First-principles data

According to r²SCAN+rVV10, TiN(001)/Ta2C(01−11) has an interfacial work of separation of 2.90 J/m^2, a work of adhesion (limited to the metal's work of cohesion) of 2.90 J/m^2, a contact angle θ of 51 ° and an interfacial distance of 2.11 Å.